Simulation summary

## tetragonal CuIr2 (#140), under biaxial strain of +2% in the (001) plane
DFT (PBEsol) results
density of electronic states g(E) within roughly 0.2 eV on either side of the Fermi level: 1.248 states/eV per atom
strain energy Es: 11.10 meV/atom
mean biaxial stress (tension positive): 7.367 GPa

## trigonal CdCuO2 (#156)
RPBE+D3 results
density of electronic states g(E) within roughly 0.2 eV on either side of the Fermi level: 0.596 states/eV per atom
spin polarization near the Fermi level: -35.78 %
largest local spin magnetic moment μ_spin: 0.496 Bohr magnetons

## Cu3Sn (Fm-3m), on the lattice of Ge3Sn
PW91 results
density of electronic states g(E) within roughly 0.2 eV on either side of the Fermi level: 0.339 states/eV per atom
mean Fermi velocity ⟨vF⟩: 8.363 10⁵ m/s

## cubic PPb2S6Sc (#225), at 2 gigapascals
DFT (PBEsol) results
density of electronic states g(E) within roughly 0.2 eV on either side of the Fermi level: 0.434 states/eV per atom